Q: What does PET-OMat-S (machine-learned potential) give for trigonal Ga2Al4NAs5 (P3m1) (remark: doubtful: the cell is unstable against strain in DFT)?
A: The elastic stiffness coefficient c11 is -146.2 GPa, the elastic stiffness coefficient c12 is 314.7 GPa, the elastic stiffness coefficient c13 is 36.41 GPa, the elastic stiffness coefficient c33 is 154.4 GPa and the elastic stiffness coefficient c44 is 28.57 GPa.

Q: What does PET-MAD-S 1.6 (machine-learned potential) give for hexagonal LaZn3PAs2 (P-6m2)?
A: The elastic stiffness coefficient c11 is 70.37 GPa, the elastic stiffness coefficient c12 is 47.44 GPa, the elastic stiffness coefficient c13 is 10.57 GPa, the elastic stiffness coefficient c33 is 180.8 GPa and the elastic stiffness coefficient c44 is -1.38 GPa.

Task: estimate the PET-OMat-S (machine-learned potential) result for In (Fm-3m).
Answer: elastic stiffness coefficient c11 26.82 GPa, elastic stiffness coefficient c12 38.36 GPa and elastic stiffness coefficient c44 21.04 GPa

Q: What does DFT (PBE) give for cubic niobium stannide (Pm-3m) (remark: doubtful: the cell is unstable against strain in DFT)?
A: The elastic stiffness coefficient c11 is 121.9 GPa, the elastic stiffness coefficient c12 is 180.6 GPa and the elastic stiffness coefficient c44 is 83.46 GPa.

Q: What does PET-OMat-S (machine-learned potential) give for MgGeSi2P4 (I-4)?
A: The elastic stiffness coefficient c11 is 116.5 GPa, the elastic stiffness coefficient c12 is 59.39 GPa, the elastic stiffness coefficient c13 is 44.96 GPa, the elastic stiffness coefficient c33 is 52.78 GPa and the elastic stiffness coefficient c44 is 24.43 GPa.

Task: estimate the PET-OMat-S (machine-learned potential) result for cubic ZrRh (Pm-3m).
Answer: elastic stiffness coefficient c11 110.8 GPa, elastic stiffness coefficient c12 182.7 GPa and elastic stiffness coefficient c44 38.80 GPa

Q: What does MACE-MPA-0 (machine-learned potential) give for Ni2AuSn (F-43m)?
A: The elastic stiffness coefficient c11 is 106.9 GPa, the elastic stiffness coefficient c12 is 151.9 GPa and the elastic stiffness coefficient c44 is 38.09 GPa.

Task: estimate the PET-OMat-S (machine-learned potential) result for tetragonal zirconium dihydride (I4/mmm) (lattice fixed to that of TiH2).
Answer: elastic stiffness coefficient c11 401.0 GPa, elastic stiffness coefficient c12 281.2 GPa, elastic stiffness coefficient c13 333.3 GPa, elastic stiffness coefficient c33 274.9 GPa and elastic stiffness coefficient c44 6.92 GPa

Task: estimate the PET-OMAD-S (machine-learned potential) result for trigonal TaNbGe (P3m1).
Answer: elastic stiffness coefficient c11 197.2 GPa, elastic stiffness coefficient c12 122.5 GPa, elastic stiffness coefficient c13 159.9 GPa, elastic stiffness coefficient c33 227.1 GPa and elastic stiffness coefficient c44 59.66 GPa

Task: estimate the DFT (PBEsol) result for tetragonal NaCuHgTe2 (P-4m2) (remark: doubtful).
Answer: elastic stiffness coefficient c11 70.69 GPa, elastic stiffness coefficient c12 33.45 GPa, elastic stiffness coefficient c13 39.82 GPa, elastic stiffness coefficient c33 67.44 GPa and elastic stiffness coefficient c44 -3.38 GPa

Task: estimate the PET-OMat-S (machine-learned potential) result for rhombohedral Pd3In2 (R-3m).
Answer: elastic stiffness coefficient c11 179.6 GPa, elastic stiffness coefficient c12 96.60 GPa, elastic stiffness coefficient c13 65.64 GPa, elastic stiffness coefficient c33 108.6 GPa and elastic stiffness coefficient c44 9.62 GPa

Q: What does PET-OMat-S (machine-learned potential) give for AgMo3 (R-3m)?
A: The elastic stiffness coefficient c11 is 249.9 GPa, the elastic stiffness coefficient c12 is 185.7 GPa, the elastic stiffness coefficient c13 is 159.5 GPa, the elastic stiffness coefficient c33 is 277.1 GPa, the elastic stiffness coefficient c44 is 5.27 GPa and the highest Γ-point phonon frequency of the simulation cell is 202.7 1/cm.